DFT results

Formula	Space group	Case	Functional	Remark	Highest optical phonon frequency at Γ [cm-1]
Mg2ScPt3	P4/mmm	-	MACE-MPA-0 (machine-learned potential)	without LO-TO splitting	328
KZn2Cd2As3	R-3m	-	DFT-PBEsol	without LO-TO splitting	209
HfTi4S10	C2/m	ε_biax = -0.8% in the (001) plane	rVV10	without LO-TO splitting	353
Zn4S3Se	R3m	-	DFT-r2SCAN	without LO-TO splitting	337
In2CdF4	I4/mmm	-	vdW-DF-cx	without LO-TO splitting	363
rhombohedral double perovskite Ba2BiTaO6	-	at a pressure of 5 GPa	DFT-r2SCAN	without LO-TO splitting	805
KNaLi2Se2	P4mm	-	DFT-PBEsol	without LO-TO splitting	388
In4Ga3P3As4	R3m	-1.5% uniaxial strain along [0001]	DFT-PBEsol	without LO-TO splitting	360